DFT results

Task: estimate the DFT-r2SCAN result for the (110) surface plane of Ga2GeS in I-42d, No. 122.
Answer: ionization potential 5.13 eV